- a-SiO2 (4.1 OH/nm²), reaction [C8H10O2Si]H* + RuO4 → [C8H10O2Si]ORuO2(OH)* at a full inhibitor layer of trimethoxy(phenyl)silane (bound by SiPh(OMe)3 + H* → SiC8H11O2* + CH4O; 2.1 per nm²), less one molecule per cell,, 1.45 nm² supercell, gas pressure 10 Pa: transition-state theory on optB88-vdW//r²SCAN+rVV10 (remark: not checked against measurements; a lower path may exist; one patch of a glass that a learned potential made; the reference layer relaxed to a lower form; the slab has a lower form; with estimated vibrations) Arrhenius activation energy of the reaction from the adsorbed state (250 °C) 0.98 eV, log10 of the rate constant of the reaction from the adsorbed state in s⁻¹ (250 °C) 2.2, log10 of the reverse rate constant in s⁻¹ (250 °C) -4.3, log10 of the reaction probability per collision (250 °C) -7.8
- 180° domain wall on the (21-30) plane in wurtzite AlN, IDB* wall with one kink per 2.5 unit cells, moving by kink propagation, -1% biaxial strain in the basal plane: r²SCAN (remark: not checked against measurements) wall energy 292 mJ/m², barrier for the whole wall to move one step 222.4 mJ/m², change in polarization across the wall 278.8 μC/cm²
- H/Si(100)-(2×1) (1 ML, one H per dimer atom), Cl atom (bonded to Ta; Cl-Ta 2.32 Å; one of 4 alike) of intact adsorbed TaCl5, coverage = 0.85/nm2: r²SCAN+rVV10 height above the adsorbate-free surface's top heavy atom 3.2 Å
- a-Al2O3 (7.2 OH/nm²), reaction O-H* + MoO2Br2 → O-MoO2Br* + HBr at a full inhibitor layer of bis(dimethylamino)dimethylsilane (bound by SiMe2(NMe2)2 + H* → SiC4H12N* + C2H7N; 1.8 per nm²), less one molecule per cell,, 1.11 nm² supercell: optB88-vdW//r²SCAN+rVV10 (remark: not checked against measurements; one patch of a glass that a learned potential made; the slab has a lower form) transition-state energy (relative to the separated reactants) -0.80 eV, activation barrier (from the adsorbed state) 0.68 eV, shift of the transition-state energy by the inhibitor (inhibited less uninhibited surface, each at its best site) 0.15 eV, reaction energy (from the separated reactants to the adsorbed products) -1.31 eV, reaction energy (from the separated reactants to the separated products) -0.88 eV
- ligand exchange [Co(H2O)6]²⁺ + C2H4NO2⁻ ⇄ [Co(C2H4NO2)(H2O)4]⁺ + 2 H2O in aqueous medium, ligand, in any protonation state: acetohydroxamate: r²SCAN-D4/SMD//B3LYP-D4 with no outer waters (remark: the same calculation in ωB97M-V/SMD missed its lab check; the method's mean absolute error on like measurements is 8.8 log units) log10 of the binding constant at 25 °C 17.3
- β-Si3N4 (space group P63/m), Nb on Si's site, net spin 2 μB at charge -1 and 1 μB at charge -2: HISS (remark: such barriers missed their lab check, and real ones can be far lower) classical capture barrier from the configuration-coordinate curves (electron capture at charge -1) 0.01 eV, Marcus capture barrier (electron capture at charge -1) 0.03 eV
- reconstructed bare β-Ga2O3(010) after substitution of F for O (0.7 O sites per nm², 2 F per site), reaction O(surface) + 2 HF(g) → 2 F(surface) + H2O(g), 1.37 nm² surface cell: RPA@PBEsol//r²SCAN+rVV10 (remark: not checked against measurements; a rebuilt layer, which a real surface needn't reach) mean reaction energy (from zero up to this coverage) -2.25 eV
- bond cleavage in Ta(NH3)F5* yielding Ta(NH2)F5* + H* on ε-TaN(10-11) terminated by N atoms: harmonic transition-state theory on RPBE//rev-vdW-DF2 (remark: a bond is so stretched that an adsorbate may be little more than its pieces; the barrier may be far too high, as the path may not begin at the reactant's lowest pose) log10 of the backward rate constant in s⁻¹ (300 °C, per site at unit coverages) -1.6
- the gas-phase reaction Y(OiPr)3 → Y(OiPr)2 + OiPr: ωB97M(2)//PBE0-D3(BJ) (remark: not checked against measurements) bond dissociation enthalpy at 298 K 459.2 kJ/mol
- Ru (0001), bare, tetrakis(dimethylamido)hafnium adsorbed on a full inhibitor layer of hexanethiol (bound by HexSH → C6H13S* + ½ H2; 5.7 per nm²), less one molecule per cell,, 1.57 nm² supercell: transition-state theory on r²SCAN+rVV10 (remark: not checked against measurements; with estimated vibrations) log10 of the rate constant of molecular desorption in s⁻¹ (150 °C) 12.0
- the sixth transition state in the aqueous cleavage of the Si-N bond of Si(NH2)3-NHSi(NH2)3 (a cluster model of silicon nitride) by HF with H3O⁺, 3 further explicit waters, etchant at 1 mol/L, its parts already together, associative path; at this point: H transfer: B3LYP-D4/C-PCM Si-N distance (bond to the leaving group) 1.890 Å, magnitude of the imaginary frequency 871 cm-1
- a single Pd adatom at a close-packed step of W(110): transition-state theory on RPBE with r²SCAN+rVV10's prefactor (remark: the same calculation in r2SCAN+rVV10 missed its lab check on barriers) rate per path of descending the step by a hop (25 °C) 39 s⁻¹, rate per path of descending the step by a hop (100 °C) 4900 s⁻¹, rate per path of descending the step by a hop (250 °C) 1.2e+06 s⁻¹, rate per path of descending the step by a hop (400 °C) 2.7e+07 s⁻¹
- gas-phase reaction SiMe3Et → SiMe2Et + Me: a collision-limit estimate on CCSD(T)//PBE0-D3(BJ) (remark: not checked against measurements) log10 of an upper bound on the high-pressure rate constant in s⁻¹ (200 °C) -23.4, log10 of an upper bound on the high-pressure rate constant in s⁻¹ (300 °C) -16.0, log10 of an upper bound on the high-pressure rate constant in s⁻¹ (400 °C) -10.9
- zincblende SiGe (space group F-43m), silicon-site vacancy (V_Si), an ordered alloy, charge -1, spin 3/2, about Td symmetry, nucleus: Ge with 4 Si at 2.40 to 2.41 Å, 4.07 Å from the atom with the most spin, mean of 12 alike: r²SCAN on HSE06 geometries net spin on the atom (in its Voronoi cell) 0.033 electrons
- the reaction cyclo[CH(SiH2)CHCHCHCH]* → cyclo[CH(SiH)CHCHCHCH]* + H* on Ru/Si-terminated CsCl-type RuSi(110): RPBE//rev-vdW-DF2 (remark: not checked against measurements) reaction energy (each species adsorbed separately) 0.19 eV
- NbCl⁺ + F + 2e⁻ channel in electron ionization of gaseous NbFCl: ωB97M-V//ωB97X-D3(BJ) (remark: not checked against measurements) thermochemical threshold energy at 0 K 13.60 eV